{"compound": "clean α-Al2O3(0001) surface", "system": "ordered monolayer of the phosphonic acid C12H11O3P (R-PO(OH)2 → RPO3H* + H*, R = biphenyl-4-yl, H* on a surface anion), 5.11 molecules per nm², 2 per cell", "method": "BEEF-vdW on rev-vdW-DF2 geometries", "remark": "this kind of calculation missed its lab check; such changes were mostly too negative; protons moved, so the layer isn't quite the equation's product; includes a rearrangement of the surface", "work function change upon coating (vacuum level shift, no band bending) [eV]": -0.13}
{"compound": "amorphous Si3N4 with 4.3 NH2 and 4.3 NH per nm²", "system": "reaction CH3O3S* + H2 → MeSO3H + H* at a full inhibitor layer of methanesulfonic acid (bound by MeSO3H + NH2* → CH3SO3* + NH3; 3.4 per nm²), 1.16 nm² cell", "method": "optB88-vdW//r2SCAN+rVV10", "remark": "r2SCAN+rVV10 missed its lab check on layers' densities and losses; its edge-sharing tetrahedra may be unusually reactive; one patch of a glass that a learned potential made; the slab has a lower form", "activation energy Ea referenced to the adsorbed state [eV]": 2.24, "ETS relative to the separated reactants [eV]": 2.14, "energy change of reaction from isolated reactants to adsorbed products [eV]": 0.95, "ΔE_rxn (separated reactants → separated products) [eV]": 1.71, "desorption energy of the gaseous by-product [eV]": 0.76}
{"compound": "OH-terminated hexagonal La2O3(0001) at a coverage of 10.0 OH nm⁻²", "system": "reaction HfCl4 → HfCl3* + Cl*, 1.20 nm² cell, gas at 10 Pa", "method": "transition-state theory on HSE06-D3(BJ)//r2SCAN+rVV10", "remark": "r2SCAN+rVV10 missed its lab check on sticking probabilities; includes a rearrangement of the surface; other bonds change too; the product can fall back, so it assumes a further step that takes 1 s; the slab has a lower form; the surface has many forms, and lower ones may exist", "common logarithm of the net per-site reaction rate in s⁻¹ at 150 °C, competition from other reactions ignored": 4.0, "common logarithm of the net per-site reaction rate in s⁻¹ at 250 °C, competition from other reactions ignored": 3.7, "common logarithm of the net per-site reaction rate in s⁻¹ at 350 °C, competition from other reactions ignored": 3.4, "common logarithm of the net per-site reaction rate in s⁻¹ at 450 °C, competition from other reactions ignored": 3.1}
{"compound": "single Hf-for-Si substitution 3.0 Å under the mixed Co–Si termination of CoSi(100)", "method": "r2SCAN+rVV10 on rescaled rev-vdW-DF2 geometries", "remark": "the same calculation in rev-vdW-DF2 missed its lab check on pure metals; the slab may have a lower magnetic state", "impurity segregation energy, E(this site) − E(same site type 4.4 Å deep) [eV]": -0.16}
{"compound": "amorphous SiO2 with 4.1 OH/nm²", "system": "reaction O-[C3H9Si]* + MoO2Cl2 → O-MoOCl2(O[C3H9Si])* at a full inhibitor layer of (diethylamino)trimethylsilane (bound by SiMe3(NEt2) + H* → SiC3H9* + C4H11N; 2.8 per nm²), 1.45 nm² cell, gas at 10 Pa", "method": "transition-state theory on r2SCAN+rVV10", "remark": "not checked against measurements; one patch of a glass that a learned potential made; the slab has a lower form; with estimated vibrations", "lg(A/s⁻¹) for the forward reaction of the adsorbed reactant, T = 400 °C": 11.1, "decadic logarithm of the rate coefficient in s⁻¹ for reaction out of the adsorbed state at 400 °C": 1.5}
{"compound": "amorphous oxide of Ga and Zn in the atomic ratio 5:1", "system": "O atom (bonded to 3 Ga; 2.66 Å from the defect) at an O vacancy holding two H (charge 0; as two H on metals; the missing O was bonded to 3 Ga; nearest metals Ga at 1.6 Å, Ga at 2.0 Å, Ga at 2.1 Å, Ga at 3.5 Å and Ga at 3.5 Å)", "method": "LAK on r2SCAN geometries", "remark": "such values missed their lab check; a learned potential made the glass", "C_Q(¹⁷O) [MHz]": 3.82}
{"compound": "interstitial N at the Σ11 (113)[1-10] symmetric tilt grain boundary in L12 Al3Sc", "system": "one solute atom per 1.11 nm²", "method": "r²SCAN", "remark": "not checked against measurements", "Rice-Wang embrittlement energy per solute atom, signed negative for embrittlers and positive for cohesion enhancers, solute at its lowest-energy site on either fracture surface [eV]": -0.28, "solute-induced change in work of separation, with the solute at its most stable site on either fracture surface [J m⁻²]": -0.04, "E(solute at its most stable site on either fracture surface) − E(solute on an interstitial site in bulk Al3Sc) [eV]": -0.97}
{"compound": "amorphous InGaZnO4 of low density (5.53 g/cm³)", "system": "O atom (bonded to 2 In and 1 Zn at 1.96 to 2.06 Å), defect-free, quenched sample 6", "method": "r2SCAN with semicore states", "remark": "such values missed their lab check; a learned potential made the glass", "C_Q(¹⁷O) [MHz]": 5.37}
{"compound": "bond scission in a free Mo(C2H4)(CO)2 molecule to form Mo(CO)2 and C2H4", "method": "r2SCAN-D4//ωB97X-D3(BJ)", "remark": "not checked against measurements; a ground state's spin is unsure", "D_0 [eV]": 1.99}
{"compound": "single Al atom on suspended single-layer 1T-HfSe2 with one V_Se in the top face", "method": "r2SCAN+rVV10", "remark": "not checked against measurements; assumes that the spin changes freely", "energy barrier for penetration through the sheet from above, measured from the landing site [eV]": 1.60, "activation energy for passing through the sheet from below, starting from the landing site [eV]": 1.00}
{"compound": "the reaction Rh(acac)(cod)* + O* → Rh(CH3C(O)CHC(CH2)O)(cod)* + OH* on Rh(111)", "system": "acac: acetylacetonate, cod: 1,5-cyclooctadiene", "method": "harmonic transition-state theory on rev-vdW-DF2", "remark": "this method missed its lab check on barriers", "log10(kf/s⁻¹) at 200 °C, per site at unit coverages": 3.1, "log10(kf/s⁻¹) at 300 °C, per site at unit coverages": 4.8, "log10(kf/s⁻¹) at 400 °C, per site at unit coverages": 6.1, "log10 of the site-normalized backward rate constant in s⁻¹ at unit coverages, 300 °C": 4.4}
{"compound": "Al", "space_group": "Fm-3m", "system": "interstitial aluminum (Al_i), Al-Al dumbbell on Al's site, oriented about ⟨100⟩", "method": "PBEsol", "remark": "not checked against measurements", "formation energy [eV]": 2.84}
{"compound": "wurtzite ZnO", "space_group": "P63mc", "system": "Be on Zn's site, neutral, 1e20 defects/cm³", "method": "PBEsol (partly with r2SCAN force constants) + T-matrix and Boltzmann transport", "remark": "the same calculation in r2SCAN missed its lab check; the longest shear waves are probably too slow", "average phonon-defect scattering rate at 0.5 THz [ns⁻¹]": 0.046, "average phonon-defect scattering rate at 1 THz [ns⁻¹]": 0.53}
{"compound": "*Mo(NH)Br → *MoBr + *NH on β-Mo2N(001) (Mo/N-terminated)", "method": "rev-vdW-DF2", "remark": "this method missed its lab check; the surface itself rearranges; a much lower path may exist", "forward activation barrier from the adsorbed reactant [eV]": 1.27}
{"compound": "gas-phase ion-pair formation e⁻ + GeMe3(vinyl) → GeMe2(vinyl)⁺ + CH3⁻ + e⁻", "method": "PBE0-D3(BJ)//ωB97X-D3(BJ)", "remark": "not checked against measurements", "thermochemical threshold Eth(0 K) [eV]": 9.55}
{"compound": "the gas-phase reaction PdBr2 → PdBr + Br", "method": "ωB97M-V//PBE0-D3(BJ) in PySCF", "remark": "not checked against measurements; unsure, as CCSD(T) disagrees; a ground state's spin is unsure", "reaction enthalpy for bond cleavage at 298 K [kJ/mol]": 155.5}
{"compound": "dissociation step *SiHN(CH3)2 → *N(CH3)2 + *SiH on the (110) facet of W", "method": "rev-vdW-DF2", "remark": "this method missed its lab check", "forward activation barrier from the adsorbed reactant [eV]": 0.32}
{"compound": "ScAl7N8", "space_group": "Cm", "system": "La on Sc's site, an ordered alloy", "method": "HSE06", "0–0 transition energy for electron capture starting from charge state +1 [eV]": 4.42, "relaxation energy for electron capture in charge state +1 [eV]": 0.79, "average vibrational quantum for electron capture by a centre of charge +1 [meV]": 71, "lower-bound Huang-Rhys factor for capture of an electron by the defect with charge +1": 11.2, "classical barrier for electron capture by multiphonon emission at a center of charge +1 [eV]": 4.13, "Eem (radiative e⁻ capture, initial charge +1) [eV]": 3.62}
{"compound": "a-InGaZnO (In:Ga:Zn = 1:1:2)", "system": "O atom (bonded to 2 In and 2 Zn; 3.53 Å from the defect) at an O vacancy holding one H (charge -1; as H on metal; the missing O was bonded to 1 In, 1 Ga and 2 Zn; nearest metals Zn at 2.0 Å, Ga at 2.0 Å, In at 2.1 Å, Zn at 2.3 Å and Zn at 3.4 Å)", "method": "r²SCAN", "remark": "not checked against measurements; a learned potential made the glass; it may ionize in a larger cell; metals trap two of the electrons, and in HSE06 such forms are almost never as stable as charge +1; without the cell's charged background, about 0.2 eV higher per unit of positive charge; with the core hole its sign may differ", "initial-state oxygen 1s core-electron binding energy minus its mean value in the film without defects [eV]": -0.84, "initial-state oxygen 1s core-electron binding energy minus that of the same atom without the defect [eV]": -0.19}
{"compound": "SiO2 on the polar faces of 4H-SiC", "system": "O atom (bonded to 2 Si at 1.62 Å with an angle of 166°; 2.3 Å from the defect's centre; 1.8 Å into the amorphous SiO2 from the interface at the C face (000-1) of 4H-SiC) at interstitial H (charge 0; spin moment 1 μB; 0.3 Å into the amorphous SiO2 from the interface at the C face (000-1) of 4H-SiC) in a stack", "method": "HSE06", "remark": "one small model of the interface", "ground-state O partial charge from intrinsic atomic orbitals [e]": -0.91}
{"compound": "dissociation of adsorbed RuCl(CO)3 into adsorbed Ru(CO)3 and Cl on Ru(0001)", "method": "harmonic transition-state theory on optB88-vdW//rev-vdW-DF2", "remark": "the same calculation in rev-vdW-DF2 missed its lab check on barriers", "log10 of the rate constant of the forward reaction in s⁻¹ at 200 °C": 12.1, "log10 of the rate constant of the forward reaction in s⁻¹ at 300 °C": 12.2, "log10 of the rate constant of the forward reaction in s⁻¹ at 400 °C": 12.2, "log10 of the site-normalized backward rate constant in s⁻¹ at unit coverages, 300 °C": 11.3}
{"compound": "gaseous Sm(C2H12B2N)3 (C2H12B2N has SMILES [BH3-][N+]([BH3-])(C)C)", "system": "from the crystal with space group P21/c, 4 formula units per primitive cell", "method": "rev-vdW-DF2", "dipole moment μ [D]": 0.03}
{"compound": "Al3 Os2", "space_group": "I4/mmm", "system": "osmium-on-aluminum antisite defect (Os_Al), site of multiplicity 4 and symmetry 4mm", "method": "RPBE + dilute-defect thermodynamics with r2SCAN vibrations", "remark": "not checked against measurements; uses lower magnetic states in which it wasn't relaxed", "log₁₀ of the thermal-equilibrium defect concentration per lattice site at 400 °C at exact stoichiometry": -14.1, "log10 of the equilibrium defect site fraction (per lattice site) at 400 °C, 0.2 at.% Al excess": -21.9, "log10 of the equilibrium defect site fraction (per lattice site) at 400 °C, 0.2 at.% Os excess": -6.3}
{"compound": "gaseous GeCl2(NCMe)", "system": "name: (acetonitrile)dichlorogermanium", "method": "binary-encounter-Bethe (BEB) theory on Hartree-Fock orbitals with an ωB97M-V threshold", "remark": "not checked against measurements", "electron-impact total ionization cross section (TICS) at 10 eV [Å²]": 0.165, "electron-impact total ionization cross section (TICS) at 12 eV [Å²]": 0.747, "electron-impact total ionization cross section (TICS) at 15 eV [Å²]": 2.76, "electron-impact total ionization cross section (TICS) at 20 eV [Å²]": 6.34, "electron-impact total ionization cross section (TICS) at 30 eV [Å²]": 11.4, "electron-impact total ionization cross section (TICS) at 50 eV [Å²]": 15.3}